DFT results

compound, space group, system, theory, energy relative to the unstrained cell [meV/atom], "mean in-plane stress, positive in tension [GPa]"
C5H6N2O4, "P-1, no. 2", +2% biaxial strain in the (010) plane, rVV10, 0.493, 0.392